Computed values

RuCpEt(CO)2 adsorbed on amorphous SiO2 with 4.1 F per nm², coverage 0.69 per nm², intact by r²SCAN+rVV10 (remark: one small patch, and a learned potential made the glass; the surface is metastable, as it has a lower form) => adsorption-induced deformation energy of the surface 0.01 eV, adsorbate deformation energy 0.01 eV, E_int between the deformed adsorbate and surface -0.83 eV, E_c^nl contribution to E_ads -0.57 eV
WCl5 adsorbed on hydroxylated monoclinic HfO2(-111), with 2.3 terminal OH, 2.3 bridging OH and 2.3 H2O per nm², coverage 0.76 per nm², intact by r²SCAN+rVV10 (remark: a bond of the surface opens) => adsorption-induced deformation energy of the surface 4.18 eV, adsorbate deformation energy 1.92 eV, E_int between the deformed adsorbate and surface -9.34 eV, E_c^nl contribution to E_ads -0.61 eV, ΔE_ZPE on adsorption 0.03 eV, highest harmonic vibrational frequency of the adsorbate 376 cm^-1